1. Be4AgPd5 in P4/mmm, No. 123: r²SCAN formation energy per atom -0.5 eV per atom
2. Ti14SnV8CH3Se42 in R3, No. 146: r²SCAN+rVV10 (remark: the magnetic order is undecided) maximum atomic magnetic moment μ_max 2.07 μ_B, magnetization 0.05 T, abs(P(E_F)) 24 %, energy by which FM order is favored over the best competing order -8 meV per magnetic atom
3. BiMg2KTe in Pnnm, No. 58, H interstitial defect: r²SCAN, against HSE06's band edges (remark: relaxed again to a volume 8% larger than its try's) depth of the donor charge transition level from the CBM 0.92 eV, trap depth of the deepest defect level, relative to the nearest band edge 0.70 eV, acceptor charge transition level referenced to the VBM 0.70 eV, H⁺ interstitial formation energy at the valence band edge 0.93 eV
4. Cu4LaBa in P6/mmm, No. 191, (0001) surface plane: r²SCAN surface energy σ 0.8 J m⁻²
5. Ba2O3 in Pbcn, No. 60: HSE calculated smallest valence-to-conduction band separation at the same k-point 4.03 eV
6. V4CrAl4Ga2SiO24 in P1, No. 1: r²SCAN calculated band-gap energy 1.5 eV
7. PtFe3C in Pm-3m, No. 221: r²SCAN formation energy per atom 0.0 eV per atom
8. In5Se in C2/m, No. 12, (20-1) surface plane: r²SCAN adsorption energy of intact CO2 (r²SCAN) -0.12 eV